Simulation summary

KRuO<sub>3</sub> (Pm-3m)
functional: DFT-PBEsol
density of states within about 0.4 eV of the Fermi level: 0.743 states/eV per atom

Ti<sub>3</sub>Ni<sub>4</sub>Ge<sub>2</sub>Si<sub>2</sub> (Immm)
functional: MVS
density of states within about 0.4 eV of the Fermi level: 0.516 states/eV per atom

copper aluminate (Fd-3m), +1% strain along [001], no Poisson relaxation
functional: MVS
density of states within about 0.4 eV of the Fermi level: 0.418 states/eV per atom
spin polarisation near the Fermi level: -99.53 %
largest spin moment on one atom: 0.673 μB

Sc<sub>2</sub>MnAgC (P4/mmm), applied [001]–[110] shear of +2.25%
functional: DFT-r2SCAN
density of states within about 0.4 eV of the Fermi level: 0.477 states/eV per atom
largest spin moment on one atom: 3.366 μB
energy relative to the unstrained cell: 1.611 meV/atom
shear stress: 1.402 GPa